Calculations on the (10-11) In2NbTa2Se6 surface (R32, No. 155) (10.1 Å thick) with r2SCAN yield a surface energy γ of 0.9 J m-2.
Calculations on D019 WCo3 (P63/mmc) with r2SCAN yield a DOS near E_F (about ±0.4 eV) of 0.599 states/eV per atom, a spin polarization near E_F of -1.53 % and a maximum local spin moment of 0.753 μB.
With r2SCAN, we obtain for In at the Si position (next to 6 Pd and 3 Sc) in Pd4HfScSi2 (Amm2, No. 38) (1 out of 8) a unit-cell edge length a of 7.076 Å, a unit-cell parameter b of 3.659 Å, a lattice parameter c of 9.987 Å, a mean dopant-site bond length (CN = 9) of 2.776 Å and a per-atom volume change ΔV/V_0 of 2.010 %.
Calculations on Sn2TaS4Se2 (P1, No. 1) with rVV10 yield a DOS near E_F (about ±0.4 eV) of 0.275 states/eV per atom.
With LDA, we obtain for the (010) Ti2Zr3N5 surface (Immm, No. 71) (8.9 Å thick) a workfunction of 2.8 eV.
Calculations on the (100) Ir2Ti surface (Cmmm, No. 65) (7.7 Å thick) with HSE06 (remark: doubtful: it includes the strain energy of another functional's geometry) yield a surface energy γ of 3.3 J m-2.
Calculations on the (110) HgCu2GeSe2Te2 surface (Fmm2, No. 42) (11.9 Å thick) with LDA yield an E_vac − E_VBM of 4.6 eV.
Calculations on Se substituting for Te (site 1 of 3) in Zn7S4Te3 (R3m) (1 in 9) with r2SCANh+SOC yield a calculated widest band gap in the vicinity of the Fermi level of 0.959 eV and a calculated E_LUMO − E_HOMO of 0.959 eV.
With HSE06, we obtain for Ti at the Nb position in Zn2Pd3Nb (P4/mmm, No. 123) (1 out of 4) a DOS near E_F (about ±0.4 eV) of 0.326 states/eV per atom.
With r2SCAN+SOC, we obtain for the (100) surface of Ag8Ga (I4/mmm) (8.5 Å film) (remark: doubtful: it includes the strain energy of another functional's geometry) a surface energy γ of 1.1 J m-2.
With r2SCAN, we obtain for the (010) Au3Sb2 surface (Ibam, No. 72) (11.3 Å thick) a workfunction of 4.8 eV.
Calculations on Pt2Se3S (P-3m1) with LDA (remark: doubtful: it includes the strain energy of another functional's geometry) yield a heat of formation of -0.4 eV atom⁻¹.
Calculations on a neutral La monovacancy (site 3 of 5) in BiLa14Mg (P4/mmm, No. 123) (32-atom supercell, referenced to the pure elements) with r2SCAN yield an E_form of 1.3 eV.
With HSE06, we obtain for the (110) WLuBa2O6 surface (Fm-3m, No. 225) (11.7 Å thick) (remark: doubtful: it includes the strain energy of another functional's geometry) a surface energy γ of 1.1 J m-2.
With HSE12, we obtain for Ti2Zr2N3 (C2/m, No. 12) a calculated energy gap of 0.0 eV.
Calculations on Au at the Pt position in Pd2PtBa4 (I-42d, No. 122) (1 out of 4) with BEEF-vdW yield a DOS near E_F (about ±0.4 eV) of 0.557 states/eV per atom.
Calculations on a neutral Mg monovacancy (site 1 of 3) in AlPt6Mg5 (Immm, No. 71) (24 atoms/cell) with HSE06 yield a DOS near E_F (about ±0.4 eV) of 0.189 states/eV per atom.
With EAM (force field), we obtain for the (100) Cu5Au surface (Cmmm, No. 65) (3.7 Å thick) a surface energy γ of 1.5 J m-2.
Calculations on Mn at the Fe position in L10 FeNi (P4/mmm, No. 123) (1 out of 16) with r2SCAN yield a unit-cell edge length a of 2.526 Å, a lattice parameter c of 3.521 Å, a mean dopant-site bond length (CN = 12) of 2.534 Å and a per-atom volume change ΔV/V_0 of 0.626 %.
Calculations on the (100) Ag2SrTe2 surface (I4/mmm, No. 139) (4.2 Å thick) with PET-OMAD-S (machine-learned potential) yield a surface energy γ of 0.4 J m-2.
With DD-r2SCANH, we obtain for HfSiC2 (P6_3mc, No. 186) a calculated widest band gap in the vicinity of the Fermi level of 1.658 eV and a calculated E_LUMO − E_HOMO of 1.658 eV.
Calculations on Ru at the Fe position in FeLa2LiO6 (R-3, No. 148) (1 out of 4) with mBEEF (remark: not the ground state; doubtful: it includes the strain energy of another functional's geometry) yield an energy of substitution of 0.5 eV.
Calculations on W3Cr2Sc (Cm, No. 8) with r2SCAN yield an atomic volume of 15 Å³ per atom.
With r2SCAN, we obtain for a neutral S monovacancy (next to 2 Mo and 1 V) in a sheet of NbMoVS6 (27-atom supercell, referenced to the pure elements) an E_form of 2.5 eV.
With r2SCAN, we obtain for the (110) GaIrTiMg surface (F-43m, No. 216) (6.6 Å thick) an average nearest-neighbor distance of 2.593 Å, a height difference between the highest and lowest nuclei in the film of 5.806 Å and a min. internuclear distance of 2.544 Å.
With r2SCAN+rVV10, we obtain for a neutral Co-on-Rh antisite in RhCo2Ni9 (P4/mmm) (48-atom cell) a DOS near E_F (about ±0.4 eV) of 1.059 states/eV per atom, a spin polarization near E_F of -71.72 %, a net spin magnetization integrated over the cell of 48.12 μB and a maximum local spin moment of 2.070 μB.
With r2SCAN+SOC, we obtain for the (001) surface of TaW5Mo6 (Immm) (20.1 Å film) (remark: doubtful: it includes the strain energy of another functional's geometry) a surface energy γ of 3.3 J m-2.
With r2SCAN, we obtain for a neutral Se monovacancy in RbCsTeSe (P3m1, No. 156) (36-atom supercell, referenced to the pure elements) (remark: doubtful: it includes the strain energy of another functional's geometry) an E_form of 0.8 eV.
Calculations on Ag at the Ru position in pyrite-type ruthenium oxide (1 out of 8) with HSE06 yield a DOS near E_F (about ±0.4 eV) of 0.323 states/eV per atom.
With r2SCAN, we obtain for Ta at the vanadium position in Pt9V2Ti (P4/mmm, No. 123) (1 out of 8) a DOS near E_F (about ±0.4 eV) of 0.651 states/eV per atom, a spin polarization near E_F of 49.21 %, a net spin magnetization integrated over the cell of 11.37 μB and a maximum local spin moment of 1.891 μB.
Calculations on Lu at the Zr position in ZrPbK2Te4 (P2/m, No. 10) (1 out of 4) with PBEsol yield a calculated widest band gap in the vicinity of the Fermi level of 0.395 eV and a calculated E_LUMO − E_HOMO of 0.000 eV.
Calculations on the (10-11) Rh4FeSi2 surface (R-3m, No. 166) (3.5 Å thick) with rMS-RPBEl yield a magnetic moment per atom of 0.7 μB/atom.